Simulation summary

| Formula | Space group | Case | Functional | Remark | Result |
|---|---|---|---|---|---|
| Ag3PS4 | P-43m | +0.5% biaxial strain in the (111) plane | HSE06 | without LO-TO splitting | highest Γ-point phonon frequency 502 1/cm |
| RhIrScSi₂ | I4̄m2, No. 119 | - | r2SCAN-L | - | formation energy from the elements -1.0 eV per atom |
| MoLiCs$_2$F$_6$ | Fm$\bar{3}$m, cubic | - | PBEsol+SOC | - | net magnetization 0.3 μ_B/atom |
| Ti2Co3NiAl6 | I4mm | at 6 GPa | r2SCAN | - | wavenumber of the lowest-lying optical phonon at the Brillouin zone centre (negative if imaginary) 164.3 1/cm |